Simulation summary

At the r2SCAN on HSE06 geometries level, B on Si's site next to C on Si's site in α-quartz SiO2 (space group P3221) (charge 0, spin 1/2, about C1 symmetry, nucleus: O with 1 Si at 1.66 Å, with the most spin) (remark: in a test radical the isotropic part was over 25% off the all-electron value) shows an isotropic hyperfine parameter a for ¹⁷O of -91.5 MHz and an electron–nuclear dipolar coupling constant T for ¹⁷O (A∥ = A_iso + 2T) of -134 MHz.

At the r2SCAN on HSE06 geometries level, interstitial C in alpha-Al2O3 (space group R-3c) (charge +1, spin 1/2, about C1 symmetry, nucleus: O with 1 C at 1.37 Å and 3 Al at 1.85 to 2.02 Å, 1.37 Å from the atom with the most spin) (remark: this charge is never the stable one; in a test radical the isotropic part was over 25% off the all-electron value) shows an isotropic hyperfine parameter a for ¹⁷O of -16.3 MHz and an electron–nuclear dipolar coupling constant T for ¹⁷O (A∥ = A_iso + 2T) of -13.4 MHz.

According to DD-PBE0 on HSE06 geometries, C on O's site next to F on O's site in monoclinic HfO2 (space group P21/c) (charge 0, spin 1/2, on the O site with 4 Hf at a mean 2.20 Å and the O site with 3 Hf at a mean 2.08 Å, about C1 symmetry, nucleus: O with 4 Hf at 2.15 to 2.29 Å, 2.57 Å from the atom with the most spin) (remark: this charge is never the stable one) has an isotropic hyperfine parameter a for ¹⁷O of -27.0 MHz, an electron–nuclear dipolar coupling constant T for ¹⁷O (A∥ = A_iso + 2T) of -10.2 MHz, an oxygen-17 quadrupole coupling constant (QCC) of -1.01 MHz and an integrated spin magnetization in the atom's Voronoi volume of 0.066 electrons.

At the PBEsol on HSE06 geometries level, a Sn atom occupying a Ga lattice site neighboring a vacancy on the Zn sublattice in InGaZnO4 (space group P2/m, No. 10) (Ga and Zn ordered in rows, charge 0, spin 1/2, about C1 symmetry, nucleus: O with 1 Zn at 2.01 Å and 3 In at 2.14 to 2.18 Å, 2.72 Å from the atom with the most spin) (remark: this charge is never the stable one) shows an isotropic hyperfine parameter a for ¹⁷O of 1.00 MHz, an electron–nuclear dipolar coupling constant T for ¹⁷O (A∥ = A_iso + 2T) of -11.5 MHz and an integrated spin magnetization in the atom's Voronoi volume of 0.069 electrons.

According to PBEsol on HSE06 geometries, a Cu atom occupying a Zn lattice site neighboring a vacancy on the Zn sublattice in B4 ZnO (charge 0, spin 3/2, about C1 symmetry, nucleus: O with 1 Cu at 1.82 Å and 2 Zn at 1.95 Å, 1.82 Å from the atom with the most spin) (remark: another electronic state than HSE06's; sensitive to the k-mesh) has an isotropic hyperfine parameter a for ¹⁷O of -9.54 MHz, an electron–nuclear dipolar coupling constant T for ¹⁷O (A∥ = A_iso + 2T) of -9.52 MHz, an oxygen-17 quadrupole coupling constant (QCC) of -3.08 MHz and an integrated spin magnetization in the atom's Voronoi volume of 0.404 electrons.

At the HSE06 level, a Zr interstitial in monoclinic ZrO2 (charge -1, spin 1/2, about C1 symmetry, nucleus: O with 4 Zr at 2.14 to 2.26 Å, 2.15 Å from the atom with the most spin) shows an isotropic hyperfine parameter a for ¹⁷O of -5.55 MHz, an electron–nuclear dipolar coupling constant T for ¹⁷O (A∥ = A_iso + 2T) of -2.35 MHz, an integrated spin magnetization in the atom's Voronoi volume of 0.017 electrons, a s-orbital spin population in the atom's PAW sphere of 0.001 electrons and a l = 1 component of the spin population in the atom's PAW sphere of 0.006 electrons.

According to r2SCAN on HSE06 geometries, a N atom occupying an O lattice site in ZrSiO4 (space group I4_1/amd, No. 141) (charge 0, spin 1/2, about Cs symmetry, nucleus: O with 1 Si at 1.62 Å and 2 Zr at 2.13 to 2.27 Å, 2.81 Å from the atom with the most spin, mean of 2 alike) (remark: in a test radical the isotropic part was over 25% off the all-electron value) has an isotropic hyperfine parameter a for ¹⁷O of -2.89 MHz and an electron–nuclear dipolar coupling constant T for ¹⁷O (A∥ = A_iso + 2T) of -3.17 MHz.

At the r2SCAN on HSE06 geometries level, a Fe atom occupying a Hf lattice site in ordered Hf0.5Zr0.5O2 (space group Pc, No. 7) (polar orthorhombic phase, Hf and Zr in alternate (001) planes, charge +2, spin 2, about C1 symmetry, nucleus: O with 1 Fe at 1.88 Å, 1 Hf at 2.16 Å and 1 Zr at 2.33 Å, 1.88 Å from the atom with the most spin) (remark: a lower, rearranged state exists; the ground state is unsure; in a test radical the isotropic part was over 25% off the all-electron value) shows an isotropic hyperfine parameter a for ¹⁷O of -19.8 MHz and an electron–nuclear dipolar coupling constant T for ¹⁷O (A∥ = A_iso + 2T) of -18.3 MHz.

At the r2SCAN on HSE06 geometries level, an O interstitial in beta-Ga2O3 (charge +1, spin 1/2, about C1 symmetry, nucleus: O with 3 Ga at 1.84 to 1.94 Å, 2.54 Å from the atom with the most spin) (remark: in a test radical the isotropic part was over 25% off the all-electron value) shows an isotropic hyperfine parameter a for ¹⁷O of -12.0 MHz and an electron–nuclear dipolar coupling constant T for ¹⁷O (A∥ = A_iso + 2T) of -7.80 MHz.

At the r2SCAN on HSE06 geometries level, a vacancy on the Ge sublattice in alpha-quartz GeO2 (charge -1, spin 1/2, about C1 symmetry, nucleus: O with 2 Ge at 1.74 to 1.75 Å, 2.87 Å from the atom with the most spin) (remark: this charge is never the stable one; in a test radical the isotropic part was over 25% off the all-electron value) shows an isotropic hyperfine parameter a for ¹⁷O of -13.3 MHz and an electron–nuclear dipolar coupling constant T for ¹⁷O (A∥ = A_iso + 2T) of -3.84 MHz.

At the PBEsol on HSE06 geometries level, a N atom occupying an O lattice site neighboring a vacancy on the Mg sublattice in MgO (space group Fm-3m, No. 225) (charge -2, spin 1/2, about C4v symmetry, nucleus: O with 5 Mg at 1.97 to 2.05 Å, 3.11 Å from the atom with the most spin, mean of 4 alike) shows an isotropic hyperfine parameter a for ¹⁷O of -3.04 MHz, an electron–nuclear dipolar coupling constant T for ¹⁷O (A∥ = A_iso + 2T) of -3.09 MHz, an oxygen-17 quadrupole coupling constant (QCC) of 1.30 MHz and an integrated spin magnetization in the atom's Voronoi volume of 0.018 electrons.

At the r2SCAN on HSE06 geometries level, Fe on Si's site in Si2N2O (space group Cmc21) (charge -2, spin 2, about C1 symmetry, nucleus: O with 1 Si at 1.56 Å and 1 Fe at 1.88 Å, 1.88 Å from the atom with the most spin) (remark: in a test radical the isotropic part was over 25% off the all-electron value) shows an isotropic hyperfine parameter a for ¹⁷O of -12.2 MHz and an electron–nuclear dipolar coupling constant T for ¹⁷O (A∥ = A_iso + 2T) of -1.33 MHz.

At the r2SCAN on HSE06 geometries level, a H interstitial in hexagonal La2O3 (space group P-3m1, No. 164) (charge 0, spin 1/2, about D3d symmetry, nucleus: O with 4 La at 2.35 to 2.44 Å and 1 H at 2.47 Å, 2.47 Å from the atom with the most spin, mean of 6 alike) (remark: this charge is never the stable one; in a test radical the isotropic part was over 25% off the all-electron value) shows an isotropic hyperfine parameter a for ¹⁷O of -14.0 MHz and an electron–nuclear dipolar coupling constant T for ¹⁷O (A∥ = A_iso + 2T) of -10.1 MHz.

According to PBEsol on HSE06 geometries, a N atom occupying an O lattice site in hafnon (HfSiO4) (charge 0, spin 1/2, about Cs symmetry, nucleus: O with 1 Si at 1.62 Å and 2 Hf at 2.11 to 2.26 Å, 2.81 Å from the atom with the most spin, mean of 2 alike) has an isotropic hyperfine parameter a for ¹⁷O of -1.27 MHz, an electron–nuclear dipolar coupling constant T for ¹⁷O (A∥ = A_iso + 2T) of -3.63 MHz and an integrated spin magnetization in the atom's Voronoi volume of 0.020 electrons.

According to PBEsol on HSE06 geometries, a Ga atom occupying a Sn lattice site in cassiterite (SnO2) (charge 0, spin 1/2, about C2v symmetry, nucleus: O with 2 Sn at 2.19 Å and 1 Ga at 2.20 Å, with the most spin) has an isotropic hyperfine parameter a for ¹⁷O of -16.0 MHz, an electron–nuclear dipolar coupling constant T for ¹⁷O (A∥ = A_iso + 2T) of -64.6 MHz, an oxygen-17 quadrupole coupling constant (QCC) of -2.60 MHz and an integrated spin magnetization in the atom's Voronoi volume of 0.454 electrons.